r2SCAN predicts that a Ga atom (bonded to 4 O; 3.76 Å from the defect) at an O vacancy holding one H (charge +1; as H on metal; the missing O was bonded to 1 In and 2 Zn; nearest metals Zn at 1.8 Å, In at 2.2 Å, Zn at 2.9 Å, Ga at 3.1 Å and Ga at 3.2 Å) in low-density a-InGaZnO4 (ρ = 5.24 g/cm³) (remark: not checked against measurements; a learned potential made the glass; without the cell's charged background, about 0.2 eV higher per unit of positive charge; with the core hole its sign may differ) has an initial-state chemical shift of the Ga 1s binding energy from its mean in the defect-free film of 0.14 eV and a defect-induced initial-state shift in the Ga 1s binding energy of the same atom of -0.01 eV.